Simulation summary

1. Na$_3$LiSn$_2$O$_6$ [C2/m, monoclinic]: r2SCAN meta-GGA electron density of states mass 0.37 m_e, effective density of conduction states at 300 K 5.7e+18 per cm³, distance to the next conduction band 3.68 eV, hole mass 5.0 m_e, hole density of states mass 20 m_e, effective density of valence states at 300 K 2.2e+21 per cm³
2. Sr$_2$VS$_4$ [Pnn2, orthorhombic]: r²SCAN+rVV10 electron density of states mass 5.0 m_e, effective density of conduction states at 300 K 2.8e+20 per cm³, distance to the next conduction band of its spin 0.00 eV, distance to the conduction bottom of the other spin 0.65 eV, hole mass 8.0 m_e, hole density of states mass 6.9 m_e
3. bromide of Millon's base (Hg$_2$NBr): r²SCAN+rVV10 electron density of states mass 0.29 m_e, effective density of conduction states at 300 K 3.9e+18 per cm³, distance to the next conduction band 1.60 eV, hole mass 0.95 m_e, hole density of states mass 2.5 m_e, effective density of valence states at 300 K 1e+20 per cm³
4. K$_3$LaBi$_2$O$_6$ [P$\bar{3}$m1, trigonal]: r2SCAN meta-GGA electron density of states mass 1.5 m_e, effective density of conduction states at 300 K 4.6e+19 per cm³, distance to the next conduction band 0.74 eV, hole mass 3.6 m_e, hole density of states mass 10 m_e, effective density of valence states at 300 K 8.1e+20 per cm³
5. Nb2Rh2InBi [I-42d]: r2SCAN meta-GGA electron density of states mass 0.53 m_e, effective density of conduction states at 300 K 9.8e+18 per cm³, distance to the next conduction band 0.00 eV, hole mass 0.46 m_e, hole density of states mass 0.83 m_e, effective density of valence states at 300 K 1.9e+19 per cm³
6. C$_{16}$H$_{18}$ClNO$_3$ [P$\bar{1}$, triclinic]: r²SCAN+rVV10 electron density of states mass 6.9 m_e, effective density of conduction states at 300 K 4.5e+20 per cm³, distance to the next conduction band 0.02 eV, hole mass 3.4 m_e, hole density of states mass 4.0 m_e, effective density of valence states at 300 K 2e+20 per cm³
7. CsGaBr4 [Pnma]: r²SCAN+rVV10 electron density of states mass 0.65 m_e, effective density of conduction states at 300 K 1.3e+19 per cm³, distance to the next conduction band 0.01 eV, hole mass 3.9 m_e, hole density of states mass 7.8 m_e, effective density of valence states at 300 K 5.5e+20 per cm³
8. Tl$_3$PmHo$_2$Se$_6$ [C2/m, monoclinic]: r²SCAN+rVV10 electron density of states mass 3.4 m_e, effective density of conduction states at 300 K 1.6e+20 per cm³, distance to the next conduction band 0.05 eV, hole mass 0.28 m_e, hole density of states mass 0.30 m_e, effective density of valence states at 300 K 4.2e+18 per cm³
9. C26H6F10N2 [P-1]: r²SCAN+rVV10 electron density of states mass 7.2 m_e, effective density of conduction states at 300 K 4.9e+20 per cm³, distance to the next conduction band 0.11 eV, hole mass 5.3 m_e, hole density of states mass 5.9 m_e, effective density of valence states at 300 K 3.6e+20 per cm³
10. BiCrO4 [Cmmm]: r²SCAN+U electron density of states mass 0.58 m_e, effective density of conduction states at 300 K 1.1e+19 per cm³, distance to the next conduction band of its spin 1.48 eV, hole mass 3.3 m_e, hole density of states mass 3.9 m_e, effective density of valence states at 300 K 1.9e+20 per cm³
11. LaYO$_2$Te [I4mm, tetragonal]: r2SCAN meta-GGA electron density of states mass 7.1 m_e, effective density of conduction states at 300 K 4.7e+20 per cm³, distance to the next conduction band 0.96 eV, hole mass 0.55 m_e, hole density of states mass 3.1 m_e, effective density of valence states at 300 K 1.4e+20 per cm³
12. Li$_2$SrNb$_2$O$_7$ [I4/mmm, tetragonal]: r2SCAN meta-GGA electron density of states mass 1.2 m_e, effective density of conduction states at 300 K 3.4e+19 per cm³, distance to the next conduction band 0.07 eV, hole mass 3.0 m_e, hole density of states mass 4.2 m_e, effective density of valence states at 300 K 2.2e+20 per cm³
13. SrGdCoO$_4$ [I4mm, tetragonal]: r²SCAN+U electron density of states mass 2.6 m_e, effective density of conduction states at 300 K 1e+20 per cm³, distance to the next conduction band of its spin 0.17 eV, hole mass 4.5 m_e, hole density of states mass 4.9 m_e, effective density of valence states at 300 K 2.7e+20 per cm³
14. filled skutterudite CeRu4P12: r2SCAN meta-GGA electron density of states mass 11 m_e, effective density of conduction states at 300 K 8.8e+20 per cm³, distance to the next conduction band of its spin 0.00 eV, hole mass 0.83 m_e, hole density of states mass 1.0 m_e, effective density of valence states at 300 K 2.6e+19 per cm³
15. Cu$_3$Mo$_2$O$_9$ [P$\bar{1}$, triclinic]: r2SCAN meta-GGA electron density of states mass 12 m_e, effective density of conduction states at 300 K 1.1e+21 per cm³, distance to the next conduction band of its spin 0.00 eV, hole mass 15 m_e, hole density of states mass 11 m_e, effective density of valence states at 300 K 9.2e+20 per cm³
16. BaAg2SiSeS3 [Cm]: r2SCAN meta-GGA electron density of states mass 0.24 m_e, effective density of conduction states at 300 K 3e+18 per cm³, distance to the next conduction band 1.66 eV, hole mass 0.54 m_e, hole density of states mass 0.53 m_e, effective density of valence states at 300 K 9.8e+18 per cm³
17. PbSiO3 [P2/c]: r2SCAN meta-GGA electron density of states mass 1.7 m_e, effective density of conduction states at 300 K 5.8e+19 per cm³, distance to the next conduction band 0.00 eV, hole mass 2.8 m_e, hole density of states mass 4.6 m_e, effective density of valence states at 300 K 2.5e+20 per cm³
18. Na$_3$LaY$_2$Te$_6$ [C2/m, monoclinic]: r²SCAN+rVV10 electron density of states mass 1.3 m_e, effective density of conduction states at 300 K 3.7e+19 per cm³, distance to the next conduction band 0.23 eV, hole mass 0.69 m_e, hole density of states mass 1.2 m_e, effective density of valence states at 300 K 3.4e+19 per cm³
19. Rb$_3$FeO$_3$ [C2/m, monoclinic]: r²SCAN+U electron density of states mass 0.62 m_e, effective density of conduction states at 300 K 1.2e+19 per cm³, distance to the next conduction band of its spin 0.56 eV, hole mass 13 m_e, hole density of states mass 9.5 m_e, effective density of valence states at 300 K 7.4e+20 per cm³
20. C20H12N2O2 [P-1]: r²SCAN+rVV10 electron density of states mass 3.3 m_e, effective density of conduction states at 300 K 1.5e+20 per cm³, distance to the next conduction band 1.13 eV, hole mass 8.3 m_e, hole density of states mass 14 m_e, effective density of valence states at 300 K 1.3e+21 per cm³
21. Li$_2$SrBr$_4$ [C2/m, monoclinic]: r²SCAN+rVV10 electron density of states mass 0.38 m_e, effective density of conduction states at 300 K 5.8e+18 per cm³, distance to the next conduction band 0.80 eV, hole mass 2.2 m_e, hole density of states mass 2.4 m_e, effective density of valence states at 300 K 9.3e+19 per cm³
22. C$_{13}$H$_{10}$ClNO [P$\bar{1}$, triclinic]: r²SCAN+rVV10 electron density of states mass 7.1 m_e, effective density of conduction states at 300 K 4.7e+20 per cm³, distance to the next conduction band 0.01 eV, hole mass 8.1 m_e, hole density of states mass 9.8 m_e, effective density of valence states at 300 K 7.7e+20 per cm³
23. Ag4HfTe4 [I-42m]: r²SCAN+rVV10 electron density of states mass 1.7 m_e, effective density of conduction states at 300 K 5.5e+19 per cm³, distance to the next conduction band 0.08 eV, hole mass 1.2 m_e, hole density of states mass 2.8 m_e, effective density of valence states at 300 K 1.2e+20 per cm³
24. C$_{19}$H$_{16}$FN$_3$O [P$\bar{1}$, triclinic]: r²SCAN+rVV10 electron density of states mass 11 m_e, effective density of conduction states at 300 K 9.7e+20 per cm³, distance to the next conduction band 0.00 eV, hole density of states mass 15 m_e, effective density of valence states at 300 K 1.5e+21 per cm³, distance to the next valence band 0.05 eV